First-principles data

According to WC, fluorite-type AuGa2 has a density of states within about 0.2 eV of the Fermi energy of 0.313 states/eV per atom and a mean magnitude of the group velocity on the Fermi surface of 11.57 10⁵ m/s.

Experiment gives SnS2 (P-3m1) a band gap of 2.28 eV (single crystal, 300 K, indirect, XPS and IPES). At the PBE+D3 level, 2H-tin disulfide shows a calculated VBM–CBM gap of 1.11 eV.

In experiments on Pt (Fm-3m) at ambient pressure, the plasma energy is 5.1 eV. At the DFT (PBE) level, platinum (at 5 GPa) shows a density of states within about 0.2 eV of the Fermi energy of 1.720 states/eV per atom, a mean magnitude of the group velocity on the Fermi surface of 4.469 10⁵ m/s, a ħω_p (directional average) of 9.029 eV and an orientationally averaged ρλ figure of merit of 3.434 10⁻¹⁶ Ω m².

According to DFT (PBE), B2 AuZn (Pm-3m, no. 221) (uniaxial strain ε = +0.5% along [111]) (remark: without LO-TO splitting) has a highest Γ-point phonon frequency of 158 cm⁻¹.

At the r2SCAN meta-GGA level, hafnium titanium carbide (HfTiC2) (P4/nmm, no. 129) shows a bulk modulus of 247 GPa.

At the DFT (PBEsol) level, B3N2As (I-4m2) shows a lattice constant a of 2.830 Å, a unit cell dimension c of 12.13 Å, a density of 4.628 g cm⁻³ and an average nearest-neighbor distance of 1.698 Å.

According to DFT-LDA, half-Heusler TiNiGe has a second-order elastic constant C44 of 105.4 GPa, a Poisson's ratio (Voigt–Reuss–Hill average) of 0.267, an isotropic aggregate VP of 6.576 km s⁻¹, a polycrystalline transverse sound velocity of 3.706 km s⁻¹ and a Debye temperature from elastic wave velocities of 507.4 K.

At the DFT (PBEsol) level, indium gallium nitride (In2GaN3) (Immm, no. 71) shows a volume per atom of 11.6 Å³/atom.